Computed values

compound, space group, method, net spin moment [μB/atom]
tetragonal Mo₂BaN₄, I4̄, DFT (r2SCAN), 0.0
Mn2ON, P4/mmm, DFT (r2SCAN), 0.0